DFT results

amorphous In-Ga oxide (In:Ga = 3:1), Ga atom (bonded to 4 O; 3.30 Å from the defect) at an O vacancy holding one H (charge -1; as H on metal; the missing O was bonded to 2 In and 2 Ga; nearest metals Ga at 2.0 Å, In at 2.2 Å, In at 2.4 Å, Ga at 2.5 Å and Ga at 3.3 Å) by DFT (r2SCAN) (remark: such values missed their lab check; a learned potential made the glass; it may ionize in a larger cell; metals trap two of the electrons, and in HSE06 such forms are almost never as stable as charge +1; includes a lasting rearrangement of the glass) -> NQCC C_Q for Ga-71 8.6 MHz, asymmetry parameter of the nuclear quadrupole interaction 0.82
(2×1)-reconstructed Si(100) surface with each dimer atom capped by a single H, etch step (*Si)SiH3 → *SiH + SiH2(g) (SiH2 leaving; once the site has reacted with 2 H2), computational cell spanning 1.18 nm² in the surface plane by r²SCAN+rVV10 (remark: may include the relief of strain in an etched pit) -> equilibrium length of the product's new Si-H bond 1.48 Å
vacuum-separated HfO2 (011) slab containing 3 cation planes and constructed from the antipolar orthorhombic structure (space group Pbca), indices defined for lattice constants 10.0, 5.2, 5.0 Å, nothing adsorbed by r²SCAN on r²SCAN+rVV10 geometries (remark: not checked against measurements; the film left that phase as it relaxed, and what it became depends on the search) -> slab energy in excess of the bulk crystal divided by the total area of both surfaces 1.422 J m⁻², energy with respect to the bulk monoclinic (P21/c) phase 1114.6 meV per cation, size of the vacuum-level shift from one face to the other 0.00 eV
OH-terminated α-cristobalite SiO2(101) with 4.9 single Si-OH groups per nm², band of the Si-O stretch of OH bonded to Si (mixed with the bend of OH bonded to Si; motion of the slab's own bonds; 3 modes per cell) at the reacting site before the step O-H* + SiMe2(NMe2)2 → O-SiMe(NMe2)2* + CH4, cell covering 1.6 square nanometres by DFT-PBEsol (remark: such values missed their lab check in r2SCAN+rVV10) -> intensity-weighted band center in the harmonic approximation 893 cm⁻¹